DFT results

According to r²SCAN, HfMo5 (Cmmm) has a DOS(E_F) (with SOC) of 0.55 per eV per atom.

At the r²SCAN+rVV10 level, Ti2IrS6 (C2/m) shows a DOS(E_F) (with SOC) of 0.28 per eV per atom and an E_coh (SOC) of 5.00 eV/atom.

According to r²SCAN+rVV10, Ca5Au2Sb5 (C2/m) has a DOS(E_F) (with SOC) of 0.30 per eV per atom.

According to r²SCAN+rVV10, Rb3Tl2US6 (C2/m) has a DOS(E_F) (with SOC) of 0.31 per eV per atom.

According to r²SCAN, MgPd6Au2 (P42/mnm) has a DOS(E_F) (with SOC) of 0.77 per eV per atom.

According to r²SCAN, SrYPt10 (Pmmm) has a DOS(E_F) (with SOC) of 0.65 per eV per atom.

At the r²SCAN+rVV10 level, Cs2CdZnSb2 (Ibam) shows a DOS(E_F) (with SOC) of 0.08 per eV per atom.

According to r²SCAN, Ti3WC4 (R-3m) has a DOS(E_F) (with SOC) of 0.23 per eV per atom and an E_coh (SOC) of 7.24 eV/atom.

According to r²SCAN, Sr2Pd3AgSn4 (P-4m2) has a DOS(E_F) (with SOC) of 0.44 per eV per atom.

According to r²SCAN+rVV10, BaYAuTe3 (C2/m) has a DOS(E_F) (with SOC) of 0.002 per eV per atom.

According to r²SCAN, K2PaIr3O12 (C2) has a DOS(E_F) (with SOC) of 0.32 per eV per atom.

According to r²SCAN, Ni3Pt4Al2 (C2/m) has a DOS(E_F) (with SOC) of 0.71 per eV per atom and an E_coh (SOC) of 5.16 eV/atom.

According to r²SCAN, HfMnAu4 (C2/m) has a DOS(E_F) (with SOC) of 0.31 per eV per atom.

According to r²SCAN, Ca3IrZn (P21/c) has a DOS(E_F) (with SOC) of 0.64 per eV per atom and an E_coh (SOC) of 3.12 eV/atom.

According to r²SCAN, Ba6PdPtIn (P312) has a DOS(E_F) (with SOC) of 0.62 per eV per atom.

At the r²SCAN level, Sr2Ir4GaGe3 (P-4m2) shows a DOS(E_F) (with SOC) of 0.41 per eV per atom.

At the r²SCAN+rVV10 level, CrTe2F (R-3m) shows a DOS(E_F) (with SOC) of 0.40 per eV per atom.

According to r²SCAN, La3RhIr (C2/m) has a DOS(E_F) (with SOC) of 0.62 per eV per atom and an E_coh (SOC) of 5.33 eV/atom.

At the r²SCAN level, BiRhSbO6 (P-31c) shows a DOS(E_F) (with SOC) of 0.53 per eV per atom.

At the r²SCAN level, La2PtAg (P21/m) shows a DOS(E_F) (with SOC) of 0.83 per eV per atom.

According to r²SCAN, ScHfFeCo (F-43m) has a DOS(E_F) (with SOC) of 0.29 per eV per atom and an E_coh (SOC) of 5.01 eV/atom.

At the r²SCAN+rVV10 level, BaNiBiAs (P4/nmm) shows a DOS(E_F) (with SOC) of 0.82 per eV per atom.

At the r²SCAN level, Ta2Ni7 (C2/m) shows a DOS(E_F) (with SOC) of 0.61 per eV per atom and an E_coh (SOC) of 5.51 eV/atom.

At the r²SCAN level, Ca2Rh3Ir (P63/mmc) shows a DOS(E_F) (with SOC) of 0.67 per eV per atom and an E_coh (SOC) of 4.86 eV/atom.